Computed values

| Formula | Space group | System | Functional | Remark | Result |
|---|---|---|---|---|---|
| LaVN2 (lanthanum vanadium nitride) | P31 | point defect P(N), 1 out of 18 | HSE12s | - | density of states within about 0.4 eV of the Fermi level 0.453 states/eV per atom |
| Ba2RhAgN (barium rhodium silver nitride) | P4/mmm | point defect O(N), 1 out of 6 | PBEsol | - | density of states within about 0.4 eV of the Fermi level 0.401 states/eV per atom |
| ordered Ti3Te0.5Se0.5 | Pm-3 | - | r²SCAN | - | density of states within about 0.4 eV of the Fermi level 1.250 states/eV per atom; energy of mixing from Ti3Te and Ti3Se in the Pm-3n structure 15.28 meV/atom |
| Sr2CaNi7B2 (strontium calcium nickel boride) | C2/m | point defect Cu(Ni) (6-fold site), 1 out of 21 | PBEsol | - | density of states within about 0.4 eV of the Fermi level 0.368 states/eV per atom |
| Y-Fe-Al compound Y2Fe3Al | R-3m | point defect Hf(Y), 1 out of 8 | optPBE-vdW | - | density of states within about 0.4 eV of the Fermi level 0.946 states/eV per atom; spin polarisation near the Fermi level -19.04 %; net spin moment of the cell 14.08 μB; largest spin moment on one atom 1.534 μB |
| VNi2Si3 (vanadium nickel silicide) | R3m | point defect Ge(Si) (site 2 of 3), 1 out of 12 | HSE06 | - | density of states within about 0.4 eV of the Fermi level 0.314 states/eV per atom |
| TiSn3S4Te4 | C2 | V substituting for Sn (next to 2 S and 4 Te), 1 in 6 | PBEsol | - | density of states within about 0.4 eV of the Fermi level 0.430 states/eV per atom |
| Hf-Cu-Ga compound Hf2Cu3Ga | Fmmm | neutral point defect V(Hf) (next to 8 Cu, 4 Ga and 2 Hf), 36-atom supercell | r2SCAN+SOC | - | density of states within about 0.4 eV of the Fermi level 0.624 states/eV per atom |
| Mn-Co-Al compound MnCoAl12 | Amm2 | - | r2SCAN+rVV10 | - | density of states within about 0.4 eV of the Fermi level 0.320 states/eV per atom |
| Ta-W-Mo compound TaW5Mo4 | P4/mmm | neutral point defect Mo(W) (site 3 of 3), 40-atom supercell | TM | - | density of states within about 0.4 eV of the Fermi level 0.504 states/eV per atom |
| Ga12Te3Se3S4 | P2/m | - | r²SCAN | - | density of states within about 0.4 eV of the Fermi level 0.308 states/eV per atom |
| Fe-Co-Ni compound Fe4Co3Ni9 | P-4m2 | - | optB86b-vdW | - | density of states within about 0.4 eV of the Fermi level 0.870 states/eV per atom; spin polarisation near the Fermi level -50.74 %; largest spin moment on one atom 2.828 μB |
| Hf3NbTi2C6 (hafnium niobium titanium carbide) | C2/m | neutral point defect Hf(Ti), 24-atom supercell | r2SCAN+SOC | - | density of states within about 0.4 eV of the Fermi level 0.180 states/eV per atom |
| Ba2SnBi2 | P4/mbm | - | r2SCAN+SOC | - | density of states within about 0.4 eV of the Fermi level 0.451 states/eV per atom |
| Zr-Ni-Sn compound Zr4NiSn | P4/mcc | neutral point defect V(Sn), 24-atom supercell | HSE06 | - | density of states within about 0.4 eV of the Fermi level 0.853 states/eV per atom |
| Ti-Mo-Al compound TiMoAl4 | Imma | - | LDA | - | density of states within about 0.4 eV of the Fermi level 0.598 states/eV per atom; largest spin moment on one atom 0.000 μB |
| Ti4AlC2S | P-6m2 | neutral point defect V(Ti) (site 1 of 2), 32-atom supercell | r²SCAN | - | density of states within about 0.4 eV of the Fermi level 0.372 states/eV per atom |
| La-Pt-Al compound LaPt3Al2 | Cmcm | neutral point defect La(i), 24-atom supercell | PBEsol | - | density of states within about 0.4 eV of the Fermi level 0.451 states/eV per atom |
| Pt2Te3 (platinum telluride) | R-3m | point defect Sb(Pt) (next to 3 Pt and 3 Te), 1 out of 16 | LDA | - | density of states within about 0.4 eV of the Fermi level 0.402 states/eV per atom |
| Fe-Co-Ni compound FeCo3Ni3 | P63/m | - | HSE06 | - | density of states within about 0.4 eV of the Fermi level 0.443 states/eV per atom; spin polarisation near the Fermi level -50.20 %; largest spin moment on one atom 3.263 μB |
| Pd2Te3 (palladium telluride) | R-3 | neutral point defect N(i), 40-atom supercell | HSE06 | - | density of states within about 0.4 eV of the Fermi level 0.395 states/eV per atom |
| Ta-Mo-Ru-Pt compound TaMoRu3Pt3 | P-6m2 | - | r²SCAN | - | density of states within about 0.4 eV of the Fermi level 0.584 states/eV per atom |
| Fe6Ga2N (iron gallium nitride) | P4/mmm | vanadium-on-Fe substitution (12-fold site), 1 out of 24 | PBEsol | doubtful | density of states within about 0.4 eV of the Fermi level 0.959 states/eV per atom; spin polarisation near the Fermi level -19.94 %; net spin moment of the cell 28.97 μB; largest spin moment on one atom 2.364 μB |
| Nb2W2S7Se | P1 | - | r2SCAN+D3(BJ) | - | density of states within about 0.4 eV of the Fermi level 0.448 states/eV per atom |